Calculated properties

rutile TiO2 with 1 W for Ti and 2 N for O in 8 formula units, lowest arrangement found, stress-free, space group Cm, the ideal rutile cell's axes a ≤ b
functional: DFT (PBEsol)
remark: the same calculation in r2SCAN+rVV10 missed its lab check; the cell is polar, so this may be a frozen ferroelectric's response; undoped rutile TiO2 comes out much too soft
ω$_{soft}$ (E ∥ a): 44 cm^-1
frequency of the b-polarised soft phonon: 44 cm^-1
soft-mode frequency along the c axis: 60 cm^-1
fraction of the a-axis ionic permittivity due to the soft mode: 0.37
soft-mode fraction of the ionic dielectric constant along b: 0.37
soft-mode fraction of the ionic dielectric constant along c: 0.31

perovskite modification of CaTiO$_3$, P21/c film in (111) orientation, strained -2% along both in-plane directions, a ≤ b ≤ c in the pseudocubic basis
functional: r²SCAN+rVV10
remark: this method missed its lab check; r2SCAN+rVV10 missed a lab check of how strain shifts anatase's soft mode
ω$_{soft}$ (E ∥ a): 103 cm^-1
frequency of the b-polarised soft phonon: 103 cm^-1
soft-mode frequency along the c axis: 103 cm^-1
fraction of the a-axis ionic permittivity due to the soft mode: 0.22
soft-mode fraction of the ionic dielectric constant along b: 0.24
soft-mode fraction of the ionic dielectric constant along c: 0.24

perovskite modification of BiAlO$_3$, fully relaxed, R3c, pseudocubic setting, a ≤ b ≤ c
functional: DFT (PBEsol)
remark: the same calculation in r2SCAN+rVV10 missed its lab check; the cell is polar, so this may be a frozen ferroelectric's response
ω$_{soft}$ (E ∥ a): 82 cm^-1
frequency of the b-polarised soft phonon: 81 cm^-1
soft-mode frequency along the c axis: 81 cm^-1
fraction of the a-axis ionic permittivity due to the soft mode: 0.26
soft-mode fraction of the ionic dielectric constant along b: 0.19
soft-mode fraction of the ionic dielectric constant along c: 0.19

anatase TiO2 with 2 La for Ti and 2 F for O in 8 formula units, lowest arrangement found, stress-free, space group P-1, the ideal anatase cell's axes a ≤ b
functional: DFT (PBEsol)
remark: the same calculation in r2SCAN+rVV10 missed its lab check; the anatase cell is partly reconstructed
ω$_{soft}$ (E ∥ a): 39 cm^-1
frequency of the b-polarised soft phonon: 79 cm^-1
soft-mode frequency along the c axis: 39 cm^-1
fraction of the a-axis ionic permittivity due to the soft mode: 0.12
soft-mode fraction of the ionic dielectric constant along b: 0.38
soft-mode fraction of the ionic dielectric constant along c: 0.12

rutile-structured TiO$_2$ with Ta-for-Ti substitutions and Ti vacancies (4 and 1, respectively, per 16 f.u.), most stable configuration found, cell and ions fully relaxed, C2 symmetry, ideal rutile axes (a ≤ b)
functional: DFT (PBEsol)
remark: the same calculation in r2SCAN+rVV10 missed its lab check; the rutile cell can't hold a distortion that may lower it; functionals disagree on whether it's polar; the cell is polar, so this may be a frozen ferroelectric's response; undoped rutile TiO2 comes out much too soft
ω$_{soft}$ (E ∥ a): 56 cm^-1
frequency of the b-polarised soft phonon: 56 cm^-1
soft-mode frequency along the c axis: 63 cm^-1
fraction of the a-axis ionic permittivity due to the soft mode: 0.18
soft-mode fraction of the ionic dielectric constant along b: 0.18
soft-mode fraction of the ionic dielectric constant along c: 0.25

perovskite SrTiO3 with 1 Hf for Ti in 4 formula units, (111) film at +2% biaxial strain, space group P1, pseudocubic axes a ≤ b ≤ c
functional: r²SCAN+rVV10
remark: this method missed its lab check; for one orientation of the dopants; the cell is polar, so this may be a frozen ferroelectric's response; r2SCAN+rVV10 missed a lab check of how strain shifts anatase's soft mode; omits the quantum motion that keeps real SrTiO3 non-polar
ω$_{soft}$ (E ∥ a): 51 cm^-1
frequency of the b-polarised soft phonon: 152 cm^-1
soft-mode frequency along the c axis: 159 cm^-1
fraction of the a-axis ionic permittivity due to the soft mode: 0.15
soft-mode fraction of the ionic dielectric constant along b: 0.20
soft-mode fraction of the ionic dielectric constant along c: 0.22

oxygen-deficient Ga-doped rutile TiO$_2$ (2 Ti-site Ga and 1 O vacancy in 8 f.u.), most energetically favorable configuration examined, (101) film epitaxially constrained to the MoO$_2$ lattice, symmetry P1, ideal rutile parent-cell axes
functional: DFT (LDA)
remark: the same calculation in r2SCAN+rVV10 missed its lab check; for one orientation of the dopants; r2SCAN+rVV10 missed a lab check of how strain shifts anatase's soft mode; undoped rutile TiO2 comes out much too soft
ω$_{soft}$ (E ∥ a): 74 cm^-1
frequency of the b-polarised soft phonon: 70 cm^-1
soft-mode frequency along the c axis: 132 cm^-1
fraction of the a-axis ionic permittivity due to the soft mode: 0.30
soft-mode fraction of the ionic dielectric constant along b: 0.31
soft-mode fraction of the ionic dielectric constant along c: 0.34

anatase TiO$_2$:Zr (2 Zr_Ti per 8 f.u.), one SQS realization, zero-stress geometry, s.g. P$\bar{1}$, axes in the parent anatase setting with a ≤ b
functional: DFT (PBEsol)
remark: the same calculation in r2SCAN+rVV10 missed its lab check
ω$_{soft}$ (E ∥ a): 110 cm^-1
frequency of the b-polarised soft phonon: 57 cm^-1
soft-mode frequency along the c axis: 296 cm^-1
fraction of the a-axis ionic permittivity due to the soft mode: 0.56
soft-mode fraction of the ionic dielectric constant along b: 0.12
soft-mode fraction of the ionic dielectric constant along c: 0.44

(Al, Sb) co-doped rutile TiO$_2$ with 1 Al and 1 Sb on Ti sites in 8 formula units, lowest-energy ordering found, stress-free Imm2 structure, ideal rutile setting with a ≤ b
functional: DFT (LDA)
remark: the same calculation in r2SCAN+rVV10 missed its lab check; functionals disagree on whether it's polar; undoped rutile TiO2 comes out much too soft
ω$_{soft}$ (E ∥ a): 47 cm^-1
frequency of the b-polarised soft phonon: 47 cm^-1
soft-mode frequency along the c axis: 121 cm^-1
fraction of the a-axis ionic permittivity due to the soft mode: 0.22
soft-mode fraction of the ionic dielectric constant along b: 0.22
soft-mode fraction of the ionic dielectric constant along c: 0.64

rutile TiO2 with 1 Al for Ti and 1 Ta for Ti in 8 formula units, lowest arrangement found, (101) film clamped to the lattice of IrO2, space group P1, the ideal rutile cell's axes
functional: DFT (PBEsol)
remark: the same calculation in r2SCAN+rVV10 missed its lab check; for one orientation of the dopants; r2SCAN+rVV10 missed a lab check of how strain shifts anatase's soft mode; undoped rutile TiO2 comes out much too soft
ω$_{soft}$ (E ∥ a): 71 cm^-1
frequency of the b-polarised soft phonon: 71 cm^-1
soft-mode frequency along the c axis: 111 cm^-1
fraction of the a-axis ionic permittivity due to the soft mode: 0.17
soft-mode fraction of the ionic dielectric constant along b: 0.12
soft-mode fraction of the ionic dielectric constant along c: 0.13

rutile TiO2, (001) film strained 25% of the way to the lattice of IrO2, space group P42/mnm, the ideal rutile cell's axes a ≤ b
functional: DFT (LDA)
remark: the same calculation in r2SCAN+rVV10 missed its lab check; r2SCAN+rVV10 missed a lab check of how strain shifts anatase's soft mode; undoped rutile TiO2 comes out much too soft
ω$_{soft}$ (E ∥ a): 139 cm^-1
frequency of the b-polarised soft phonon: 139 cm^-1
soft-mode frequency along the c axis: 135 cm^-1
fraction of the a-axis ionic permittivity due to the soft mode: 0.97
soft-mode fraction of the ionic dielectric constant along b: 0.97
soft-mode fraction of the ionic dielectric constant along c: 1

a (110) superlattice of rock-salt MgO and BeO, 7 and 1 cation planes in turn, stress-free, space group Pm, pseudocubic axes a ≤ b
functional: DFT (PBEsol)
remark: the same calculation in r2SCAN+rVV10 missed its lab check
ω$_{soft}$ (E ∥ a): 401 cm^-1
frequency of the b-polarised soft phonon: 401 cm^-1
soft-mode frequency along the c axis: 363 cm^-1
fraction of the a-axis ionic permittivity due to the soft mode: 0.16
soft-mode fraction of the ionic dielectric constant along b: 0.16
soft-mode fraction of the ionic dielectric constant along c: 0.13

oxygen-deficient Mg-doped rutile TiO$_2$ (1 Ti-site Mg and 1 O vacancy in 8 f.u.), lowest-energy configuration found, (001) film under -2% biaxial strain, space group Cm, ideal rutile axes with a ≤ b
functional: DFT (PBEsol)
remark: the same calculation in r2SCAN+rVV10 missed its lab check; the cell is polar, so this may be a frozen ferroelectric's response; r2SCAN+rVV10 missed a lab check of how strain shifts anatase's soft mode; undoped rutile TiO2 comes out much too soft
ω$_{soft}$ (E ∥ a): 29 cm^-1
frequency of the b-polarised soft phonon: 29 cm^-1
soft-mode frequency along the c axis: 91 cm^-1
fraction of the a-axis ionic permittivity due to the soft mode: 0.32
soft-mode fraction of the ionic dielectric constant along b: 0.32
soft-mode fraction of the ionic dielectric constant along c: 0.15

perovskite (CaTiO$_3$)_8 containing 3 substitutional Sn at Ti positions, one special quasirandom structure, stress-free, space group P1, pseudo-cubic axes ordered a ≤ b ≤ c
functional: DFT (LDA)
remark: the same calculation in r2SCAN+rVV10 missed its lab check; the cell is polar, so this may be a frozen ferroelectric's response
ω$_{soft}$ (E ∥ a): 75 cm^-1
frequency of the b-polarised soft phonon: 93 cm^-1
soft-mode frequency along the c axis: 112 cm^-1
fraction of the a-axis ionic permittivity due to the soft mode: 0.46
soft-mode fraction of the ionic dielectric constant along b: 0.44
soft-mode fraction of the ionic dielectric constant along c: 0.32

MgO:Be (rock salt, 2 Be_Mg in 16 f.u.), one fully relaxed SQS supercell, Cm symmetry, a$_{pc}$ ≤ b$_{pc}$ ≤ c$_{pc}$
functional: DFT (LDA)
remark: the same calculation in r2SCAN+rVV10 missed its lab check
ω$_{soft}$ (E ∥ a): 449 cm^-1
frequency of the b-polarised soft phonon: 449 cm^-1
soft-mode frequency along the c axis: 403 cm^-1
fraction of the a-axis ionic permittivity due to the soft mode: 0.10
soft-mode fraction of the ionic dielectric constant along b: 0.10
soft-mode fraction of the ionic dielectric constant along c: 0.18

oxygen-deficient Pb-doped rutile TiO$_2$ (1 Ti-site Pb and 1 O vacancy in 12 f.u.), zero-stress geometry in Pm, lowest-energy atomic arrangement found, directions of the perfect rutile cell, taking a ≤ b
functional: r²SCAN+rVV10
remark: this method missed its lab check; the rutile cell is partly reconstructed; the rutile cell can't hold a distortion that may lower it; the cell is polar, so this may be a frozen ferroelectric's response; undoped rutile TiO2 comes out much too soft
ω$_{soft}$ (E ∥ a): 163 cm^-1
frequency of the b-polarised soft phonon: 163 cm^-1
soft-mode frequency along the c axis: 71 cm^-1
fraction of the a-axis ionic permittivity due to the soft mode: 0.28
soft-mode fraction of the ionic dielectric constant along b: 0.28
soft-mode fraction of the ionic dielectric constant along c: 0.35

oxygen-deficient La-doped rutile TiO$_2$ (2 Ti-site La and 1 O vacancy in 8 f.u.), coherent (110) epitaxy on SnO$_2$, most stable of the configurations tested, P1, ideal rutile setting with a ≤ b
functional: r²SCAN+rVV10
remark: this method missed its lab check; the rutile cell is probably only metastable; the rutile cell is partly reconstructed; functionals disagree on how polar it is; for one orientation of the dopants; r2SCAN+rVV10 missed a lab check of how strain shifts anatase's soft mode; undoped rutile TiO2 comes out much too soft
ω$_{soft}$ (E ∥ a): 160 cm^-1
frequency of the b-polarised soft phonon: 158 cm^-1
soft-mode frequency along the c axis: 57 cm^-1
fraction of the a-axis ionic permittivity due to the soft mode: 0.10
soft-mode fraction of the ionic dielectric constant along b: 0.17
soft-mode fraction of the ionic dielectric constant along c: 0.14

(001)-oriented TiO$_2$/ZrO$_2$ superlattice in the rutile structure, alternating 3 and 3 cation planes, zero stress, space group Amm2, ideal rutile axes with a ≤ b
functional: DFT (PBEsol)
remark: the same calculation in r2SCAN+rVV10 missed its lab check; the cell is polar, so this may be a frozen ferroelectric's response; undoped rutile TiO2 comes out much too soft
ω$_{soft}$ (E ∥ a): 31 cm^-1
frequency of the b-polarised soft phonon: 31 cm^-1
soft-mode frequency along the c axis: 104 cm^-1
fraction of the a-axis ionic permittivity due to the soft mode: 0.90
soft-mode fraction of the ionic dielectric constant along b: 0.90
soft-mode fraction of the ionic dielectric constant along c: 0.27

perovskite (SrTiO$_3$)_8 containing 6 substitutional Ca at Sr positions, one quasirandom cell at its zero-stress lattice parameters, P42mc space group, pseudocubic axes ordered a ≤ b ≤ c
functional: DFT (LDA)
remark: the same calculation in r2SCAN+rVV10 missed its lab check; the perovskite cell's tilts and polarity may come from its cation order; the cell is polar, so this may be a frozen ferroelectric's response; omits the quantum motion that keeps real SrTiO3 non-polar
ω$_{soft}$ (E ∥ a): 91 cm^-1
frequency of the b-polarised soft phonon: 91 cm^-1
soft-mode frequency along the c axis: 99 cm^-1
fraction of the a-axis ionic permittivity due to the soft mode: 0.47
soft-mode fraction of the ionic dielectric constant along b: 0.47
soft-mode fraction of the ionic dielectric constant along c: 0.37

(001)-oriented TiO$_2$/HfO$_2$ superlattice in the rutile structure, 1 and 1 cation planes in turn, stress-free, space group Cmm2, the ideal rutile cell's axes a ≤ b
functional: DFT (LDA)
remark: the same calculation in r2SCAN+rVV10 missed its lab check; the cell is polar, so this may be a frozen ferroelectric's response; undoped rutile TiO2 comes out much too soft
ω$_{soft}$ (E ∥ a): 186 cm^-1
frequency of the b-polarised soft phonon: 186 cm^-1
soft-mode frequency along the c axis: 292 cm^-1
fraction of the a-axis ionic permittivity due to the soft mode: 0.40
soft-mode fraction of the ionic dielectric constant along b: 0.40
soft-mode fraction of the ionic dielectric constant along c: 0.95

perovskite BaTiO3 with 1 Ti vacancy and 2 O vacancies in 8 formula units, lowest arrangement found, stress-free, space group Cm, pseudocubic axes a ≤ b ≤ c
functional: r²SCAN+rVV10
remark: this method missed its lab check; the cell is polar, so this may be a frozen ferroelectric's response
ω$_{soft}$ (E ∥ a): 135 cm^-1
frequency of the b-polarised soft phonon: 135 cm^-1
soft-mode frequency along the c axis: 158 cm^-1
fraction of the a-axis ionic permittivity due to the soft mode: 0.20
soft-mode fraction of the ionic dielectric constant along b: 0.20
soft-mode fraction of the ionic dielectric constant along c: 0.27

perovskite modification of KTaO$_3$, (001) epitaxial film at a biaxial misfit strain of -2%, P4mm phase, pseudocubic axes chosen so that a ≤ b
functional: r²SCAN+rVV10
remark: this method missed its lab check; the cell is polar, so this may be a frozen ferroelectric's response; r2SCAN+rVV10 missed a lab check of how strain shifts anatase's soft mode; the soft mode is very sensitive to the pseudopotentials
ω$_{soft}$ (E ∥ a): 170 cm^-1
frequency of the b-polarised soft phonon: 170 cm^-1
soft-mode frequency along the c axis: 188 cm^-1
fraction of the a-axis ionic permittivity due to the soft mode: 0.54
soft-mode fraction of the ionic dielectric constant along b: 0.54
soft-mode fraction of the ionic dielectric constant along c: 0.13

TiO$_2$ in the anatase structure with 1 Ti vacancy accompanying 4 Ti-site Ta per 12 formula units, most stable of the configurations tested, unstressed, P1 space group, axes in the ideal anatase setting with a ≤ b
functional: r²SCAN+rVV10
remark: this method missed its lab check
ω$_{soft}$ (E ∥ a): 239 cm^-1
frequency of the b-polarised soft phonon: 194 cm^-1
soft-mode frequency along the c axis: 308 cm^-1
fraction of the a-axis ionic permittivity due to the soft mode: 0.17
soft-mode fraction of the ionic dielectric constant along b: 0.30
soft-mode fraction of the ionic dielectric constant along c: 0.22

oxygen-deficient Y-doped rutile TiO$_2$ (2 Ti-site Y and 1 O vacancy in 16 f.u.), most stable configuration found, cell and ions fully relaxed, P1 symmetry, ideal rutile axes (a ≤ b)
functional: DFT (LDA)
remark: the same calculation in r2SCAN+rVV10 missed its lab check; the rutile cell is partly reconstructed; the rutile cell can't hold a distortion that may lower it; the cell is polar, so this may be a frozen ferroelectric's response; undoped rutile TiO2 comes out much too soft
ω$_{soft}$ (E ∥ a): 57 cm^-1
frequency of the b-polarised soft phonon: 53 cm^-1
soft-mode frequency along the c axis: 53 cm^-1
fraction of the a-axis ionic permittivity due to the soft mode: 0.16
soft-mode fraction of the ionic dielectric constant along b: 0.12
soft-mode fraction of the ionic dielectric constant along c: 0.38

anatase-type TiO$_2$ with Ti-site co-doping by 2 Ga and 1 Mo per 8 formula units, energetically most favorable arrangement found, no external stress, Cm space group, axes of the anatase parent cell with a ≤ b
functional: r²SCAN+rVV10
remark: this method missed its lab check
ω$_{soft}$ (E ∥ a): 182 cm^-1
frequency of the b-polarised soft phonon: 146 cm^-1
soft-mode frequency along the c axis: 319 cm^-1
fraction of the a-axis ionic permittivity due to the soft mode: 0.11
soft-mode fraction of the ionic dielectric constant along b: 0.14
soft-mode fraction of the ionic dielectric constant along c: 0.35

anatase-type TiO$_2$ containing 2 interstitial Li and 2 Ti-site Ga for every 8 formula units, lowest-energy arrangement identified, zero stress, space group P$\bar{1}$, ideal anatase cell setting with a ≤ b
functional: DFT (LDA)
remark: the same calculation in r2SCAN+rVV10 missed its lab check
ω$_{soft}$ (E ∥ a): 129 cm^-1
frequency of the b-polarised soft phonon: 202 cm^-1
soft-mode frequency along the c axis: 353 cm^-1
fraction of the a-axis ionic permittivity due to the soft mode: 0.46
soft-mode fraction of the ionic dielectric constant along b: 0.30
soft-mode fraction of the ionic dielectric constant along c: 0.10

perovskite SrTiO$_3$ with 1 Ti replaced by In and 1 O by F in a supercell of 4 formula units, lowest-energy config. found, stress = 0, SG P1, pseudocubic a ≤ b ≤ c
functional: DFT (LDA)
remark: the same calculation in r2SCAN+rVV10 missed its lab check; the cell is polar, so this may be a frozen ferroelectric's response; omits the quantum motion that keeps real SrTiO3 non-polar
ω$_{soft}$ (E ∥ a): 97 cm^-1
frequency of the b-polarised soft phonon: 100 cm^-1
soft-mode frequency along the c axis: 51 cm^-1
fraction of the a-axis ionic permittivity due to the soft mode: 0.11
soft-mode fraction of the ionic dielectric constant along b: 0.14
soft-mode fraction of the ionic dielectric constant along c: 0.11

anatase-type TiO$_2$ with Ti-site co-doping by 1 Sc and 1 Ta per 16 formula units, lowest-energy ordering found, stress-free Pmm2 structure, ideal anatase setting with a ≤ b
functional: r²SCAN+rVV10
remark: this method missed its lab check
ω$_{soft}$ (E ∥ a): 80 cm^-1
frequency of the b-polarised soft phonon: 225 cm^-1
soft-mode frequency along the c axis: 320 cm^-1
fraction of the a-axis ionic permittivity due to the soft mode: 0.12
soft-mode fraction of the ionic dielectric constant along b: 0.20
soft-mode fraction of the ionic dielectric constant along c: 0.23

perovskite (SrTiO$_3$)_8 containing 3 substitutional Sn at Ti positions, one special quasirandom structure, stress-free, space group P1, pseudo-cubic axes ordered a ≤ b ≤ c
functional: r²SCAN+rVV10
remark: this method missed its lab check; functionals disagree on how polar it is; the cell is polar, so this may be a frozen ferroelectric's response; omits the quantum motion that keeps real SrTiO3 non-polar
ω$_{soft}$ (E ∥ a): 94 cm^-1
frequency of the b-polarised soft phonon: 91 cm^-1
soft-mode frequency along the c axis: 141 cm^-1
fraction of the a-axis ionic permittivity due to the soft mode: 0.11
soft-mode fraction of the ionic dielectric constant along b: 0.45
soft-mode fraction of the ionic dielectric constant along c: 0.18

a (101) superlattice of rutile TiO2 and SiO2, 2 and 2 cation planes in turn, stress-free, space group P21/c, the ideal rutile cell's axes
functional: DFT (PBEsol)
remark: the same calculation in r2SCAN+rVV10 missed its lab check; undoped rutile TiO2 comes out much too soft
ω$_{soft}$ (E ∥ a): 152 cm^-1
frequency of the b-polarised soft phonon: 175 cm^-1
soft-mode frequency along the c axis: 281 cm^-1
fraction of the a-axis ionic permittivity due to the soft mode: 0.14
soft-mode fraction of the ionic dielectric constant along b: 0.14
soft-mode fraction of the ionic dielectric constant along c: 0.15

Te-doped rutile TiO$_2$ (1 Te replacing Ti in 8 formula units), stress-free, space group Cm, the ideal rutile cell's axes a ≤ b
functional: DFT (PBEsol)
remark: the same calculation in r2SCAN+rVV10 missed its lab check; functionals disagree on whether it's polar; the cell is polar, so this may be a frozen ferroelectric's response; undoped rutile TiO2 comes out much too soft
ω$_{soft}$ (E ∥ a): 53 cm^-1
frequency of the b-polarised soft phonon: 53 cm^-1
soft-mode frequency along the c axis: 77 cm^-1

Ca-substituted SrHfO$_3$ perovskite (1 Ca replacing Hf, 1 O vacancy, 8-f.u. cell), lowest-energy config. found, stress = 0, SG P1, pseudocubic a ≤ b ≤ c
functional: DFT (PBEsol)
remark: the same calculation in r2SCAN+rVV10 missed its lab check; the cell is polar, so this may be a frozen ferroelectric's response
ω$_{soft}$ (E ∥ a): 41 cm^-1
frequency of the b-polarised soft phonon: 53 cm^-1
soft-mode frequency along the c axis: 194 cm^-1
fraction of the a-axis ionic permittivity due to the soft mode: 0.27
soft-mode fraction of the ionic dielectric constant along b: 0.09
soft-mode fraction of the ionic dielectric constant along c: 0.11